First-principles data

At the HSE06 on r²SCAN geometries level, a Ga atom (bonded to 4 O at 1.84 to 1.91 Å) in amorphous InGaZnO4 (cooled at 270 K/ps) (defect-free, quenched sample 3) (remark: such values missed their lab check; a learned potential made the glass) shows a ⁷¹Ga QCC (C_Q) of 13.7 MHz.